Compound; Space group; Theory; Result
BaCdO2; Pnma; PBEsol, with the gap widened to HSE06's; "ion-clamped dielectric constant (E_g increased to the HSE06 value) 4.5; static dielectric constant ε_0 with a scissor correction to the HSE06 gap 18.8"
MoTe2; P6_3/mmc; r²SCAN; computed Kane energy E_P of the lowest direct interband transition 0.67 eV